When an O vacancy with added 2 H near the interface of amorphous Al2O3 on SnO(001) (2.7 angstroms inside the SnO from interface 1) is calculated with TASK (remark: one site in one model; the passivant doesn't stay bonded at the defect; includes a wider rearrangement of the stack; the same calculation in HSE06 missed its lab check), the E(+3/+2) − EV, with EV of SnO is 0.18 eV.